Computed values

According to HSE06 hybrid DFT, tetragonal ZnPt2Y (I4/mmm, no. 139) has a calculated electronic band gap of 0.00 eV. According to DFT (PBEsol), orthorhombic ordered In0.5Ga0.5S (Pmn21, no. 31) has a bulk modulus B_0 of 35 GPa.